DFT results

When tetragonal Sc₃SiC in P4/mbm is calculated with r2SCAN meta-GGA, the ρλ along the worst axis is 22.4 ×10⁻¹⁶ Ω m².

We ran r2SCAN+rVV10 on MnNbS5 in P21/m and found that its magnitude of the Nb quadrupole coupling constant is 18.6 MHz and its highest nuclear quadrupole resonance frequency of niobium is 3.08 MHz.

As measured, Ba2SiS4 (orthorhombic, Pnma) has a density of 3.93 g/cm³ (X-ray density). When Ba2SiS4 in Ama2 is calculated with r2SCAN+rVV10, the rigidity modulus is 16.8 GPa, the Young modulus is 43.7 GPa, the Poisson's ratio ν is 0.30, the volumetric mass density is 3.65 g cm⁻³, the K is 36.4 GPa and the universal anisotropy index A^U is 0.11.

We ran r2SCAN meta-GGA on tetragonal hafnium rhodium silicide (HfRh₂Si₂) in I4/mmm and found that its unscreened Drude ħω_p is 5.35 eV, its lowest unscreened intraband plasma energy over electric-field directions is 4.46 eV, its lowest plasmon energy ħω_pl is 18.18 eV, its quasi-static Q_LSPR (−ε1/ε2) at 633 nm is 0.13, its solar absorptance at zero transmittance is 42 % and its visible light transmittance of a 10 nm film is 27 %.

We ran r2SCAN meta-GGA on IrGaAl in Pnma and found that its R at λ = 450 nm is 42 %, its R at λ = 550 nm is 44 %, its R at λ = 633 nm is 42 % and its R at λ = 650 nm is 41 %.

When LiMnV(PO4)3 in P-1 is calculated with r2SCAN+U, the average net Bader charge per Li atom is 0.91 e, the average net Bader charge per Mn atom is 2.01 e, the average net Bader charge per V atom is 2.49 e, the average net Bader charge per P atom is 3.90 e and the average net Bader charge per O atom is -1.43 e.

We ran r2SCAN meta-GGA on hexagonal Y₄C₂SbS in P6̄m2 and found that its CIELAB lightness is 68, its a* is -4, its CIE b* is 4 and its chroma in the CIE L*a*b* colour space is 5.

We ran r2SCAN meta-GGA on cubic Ti-Ir compound Ti₃Ir in Fm3̄m and found that its highest spin moment in any atom-centred sphere is 1.33 Bohr magnetons.